* Fe2MnMo3Nb3W3 (space group No. 44): hybrid DFT (HSE06) (remark: doubtful) enthalpy of mixing ΔH_mix from the F-43m end members NbWMoMn and NbWMoFe -45.15 meV/atom